dissociation of adsorbed AlH(CH3) into adsorbed Al(CH3) and an adsorbed H atom on Al-terminated γ-TiAl(110) by harmonic transition-state theory on RPBE//rev-vdW-DF2 (remark: no saddle, as the path falls straight to the products) => log10(kf/s⁻¹) at 200 °C 11.7, log10(kf/s⁻¹) at 300 °C 11.9, log10(kf/s⁻¹) at 400 °C 12.0, common logarithm of the rate constant of the back reaction in s⁻¹ per site, at 300 °C and unit coverages 7.4
CHCHCHC* dissociation into CHCHC* and CH* on O-precovered Ru(0001) (11.8 O/nm²), 1.02 nm² cell by harmonic transition-state theory on optB88-vdW//rev-vdW-DF2 (remark: the same calculation in rev-vdW-DF2 missed its lab check on clean surfaces' barriers) => log10(kf/s⁻¹) at 200 °C 2.1, log10(kf/s⁻¹) at 300 °C 4.0, log10(kf/s⁻¹) at 400 °C 5.4